With r2SCAN+D3(BJ), we obtain for PtHf2Se6 (space group R-3, no. 148) a ΔH_f of -1.12 eV atom⁻¹.
With r2SCAN meta-GGA, we obtain for Sn2TiO6 (space group P-31m, no. 162) a bulk modulus B of 213 GPa.
Calculations on CrIr2Ge (space group Fm-3m) with WC yield a mean atomic volume of 13.9 Å³ per atom.
With PET-OMat-S (machine-learned potential), we obtain for Mg2InN (space group R-3m) a mean atomic volume of 17.3 Å³ per atom.
With DFT (PBEsol), we obtain for Co2WAl3 (space group P-4m2) a mean atomic volume of 14.9 Å³ per atom.
With DFT (PBEsol), we obtain for V9O17 (space group P-1, no. 2) (-0.75% biaxial strain parallel to (001)) an electronic DOS in a window of about ±0.4 eV centered on the Fermi energy of 0.542 states/eV per atom, a DOS spin polarization near E_F of 69.91 % and a maximum local spin moment of 1.067 μB.
With DFT (PBEsol), we obtain for a sheet of WMoS3Se (-2% uniaxial strain in its plane, at right angles to a shortest lattice vector) (remark: doubtful) an electron affinity (EA) of 4.16 eV.
Calculations on InLi2Y2 (space group P4/mbm, no. 127) with DFT (PBEsol) (remark: without LO-TO splitting) yield a highest phonon wavenumber at q = 0 (without LO–TO splitting) of 416 cm^-1.
Calculations on CoPd4Ni2Cu (space group P4mm) with MGGAC yield a calculated bandgap energy of 0.00 eV.
Calculations on Pt2Co2Hf3Si5 (space group Pmm2, no. 25) with r2SCAN meta-GGA yield a cell length a of 4.062 Å, a unit-cell parameter b of 8.151 Å, a length of lattice vector c of 5.965 Å, a theoretical density of 9.955 g/cc and an average nearest-neighbor distance ⟨d_NN⟩ of 2.421 Å.
With RS-DDH, we obtain for In2Si2O7 (space group Fd-3m, no. 227) (P = 5 GPa) a calculated E_g^dir of 5.130 eV.
With DFT-LDA, we obtain for AlFeSi2 (space group Cmcm, no. 63) (+1.5% strain applied along the [001] axis) a calculated bandgap energy of 0.00 eV.
With PET-OMat-S (machine-learned potential), we obtain for Ir2Co2PtAl5 (space group C2/m) a softest optical mode frequency at q = 0 (negative if unstable) of 83.06 cm^-1.
Calculations on Tl5AuO2Se (space group P4/mmm) with MACE-MPA-0 (machine-learned potential) yield a softest optical mode frequency at q = 0 (negative if unstable) of -144.6 cm^-1.
Calculations on NiFe4Ti5 (space group P4/mmm, no. 123) with DFT (PBEsol) yield an elastic stiffness coefficient c33 of 276.5 GPa, an elastic stiffness coefficient c44 of 71.09 GPa, a Voigt-Reuss-Hill Poisson ratio ν_VRH of 0.330, an aggregate compressional wave velocity V_P of 6.650 km s⁻¹, a speed of sound (shear waves, polycrystal) of 3.348 km s⁻¹ and a θ_D^el of 481.1 K.
Calculations on AlCuCoRu (space group P4mm, no. 99) (under +1.5% shear between [001] and [110]) with HSE06 hybrid DFT (remark: doubtful: the cells may be in different spin or electronic states, so their differences needn't come from the stated change) yield an electronic DOS in a window of about ±0.2 eV centered on the Fermi energy of 0.359 states/eV per atom, a DOS spin polarization near E_F of -45.20 % and a maximum local spin moment of 1.750 μB.
With PBEsol+D3(BJ), we obtain for AuSnSb (space group P3m1) (remark: doubtful: it includes the strain energy of another functional's geometry) a ΔH_f of -0.09 eV atom⁻¹.
With MS0, we obtain for WV2CrN4 (space group P-6m2, no. 187) (P-6m2 atomic arrangement with 9% mixed pairs) a calculated bandgap energy of 0.00 eV.
With EAM (force field), we obtain for sigma-AlTa2 (space group P42/mnm, no. 136) (+3.6% biaxial strain parallel to (110)) a mean atomic volume of 18.7 Å³ per atom.
Calculations on Cu3PSSe3 (space group Cm, no. 8) with PET-OMAD-S (machine-learned potential) yield a mean atomic volume of 19.1 Å³ per atom.
With mTASK, we obtain for Pb3STe2 (space group Immm, no. 71) (-1.5% biaxial strain parallel to (010)) (remark: doubtful) a hole eff. mass (directional harmonic avg.) of 0.137 m0.
With rVV10, we obtain for C7H3F2P (space group P21/m, no. 11) (remark: without LO-TO splitting) a highest phonon wavenumber at q = 0 (without LO–TO splitting) of 3150 cm^-1.
With r2SCAN meta-GGA, we obtain for Pt6MoCr (space group P-6m2, no. 187) (remark: doubtful: two programs disagree under PBEsol) an average nearest-neighbor distance ⟨d_NN⟩ of 2.738 Å.
Calculations on GaV6Ta4Si (space group P-3m1, no. 164) with PET-OMat-S (machine-learned potential) (remark: without LO-TO splitting) yield a highest phonon wavenumber at q = 0 (without LO–TO splitting) of 404 cm^-1.